DFT results

GGA-PBEsol run on YInTe2Cl2, sheet, +2.4% biaxial strain in its plane (remark: doubtful) finished: ionization potential = 5.9 eV
PBE+D3(BJ) run on Al2PSb (R3m), under 4 GPa pressure finished: lowest zone-centre optic mode frequency (negative when imaginary) = 59.90 1/cm